optB88-vdW//rev-vdW-DF2 predicts that (CH3)3CNH2 adsorbed on Ru(0001) precovered with 1.3 cod per nm² (1.59 nm² cell, cod: 1,5-cyclooctadiene) (remark: the same calculation in rev-vdW-DF2 missed its lab check on clean surfaces; the clean surface's cell may differ in width) has a ΔE<sub>ads</sub> relative to the clean surface (positive = weaker adsorption) of 0.13 eV.